Simulation summary

Task: estimate the HSE06 result for monoclinic tin dioxide (P2/m).
Answer: calculated minimum direct band gap 1.45 eV, density ρ 6.93 g/cc and energy above the lowest-energy combination of other phases 219 meV/atom
As measured, SnO2 (P42/mnm) has a band gap of 3.5 eV (approximate). As measured, SnO2 (tetragonal, P42/mnm) has a density of 7 g/cm³.

Task: estimate the r2SCAN+U result for monoclinic CaCoNi3O8 (C2/m).
Answer: largest atomic magnetic moment 0.93 Bohr magnetons, μ_0M 0.08 T and min(E_non-FM) − E_FM 140 meV per magnetic atom

Task: estimate the HSE06 result for rhombohedral Cu3NbSSe3 (R3m).
Answer: calculated E_g 2.23 eV

Task: estimate the r2SCAN+U result for tetragonal CrF6MnNa (P-421m).
Answer: density ρ 3.57 g/cc
Experimentally, CrF6MnNa (P321) has a density of 3.52 g/cm³ (single crystal).

Task: estimate the r2SCAN+U+rVV10 result for rhombohedral Cl6CuMnRb2 (R-3m).
Answer: density ρ 3.51 g/cc, energy above the lowest-energy combination of other phases 10 meV/atom and electronic DOS g(E_F) 0.16 per eV per atom

Task: estimate the r2SCAN result for monoclinic CoSeSi (P21/c).
Answer: net magnetic moment μ 0.00 μB per atom

Q: What does r2SCAN give for tetragonal lithium arsenate (I-42m)?
A: The calculated E_g is 5.21 eV.

Q: What does spin-polarised G0W0 from r2SCAN (with PBE+U's spin-orbit coupling added) give for tetragonal F4VZn (I41md) (start: r²SCAN)?
A: The r2SCAN+G0W0 band gap with SOC is 3.68 eV, the energy separation between spin-up and spin-down conduction band minima from single-shot GW on r2SCAN with SOC is 0.00 eV and the position of the lowest empty d state relative to the CBM from r²SCAN-based G₀W₀ with spin-orbit coupling is 2.66 eV.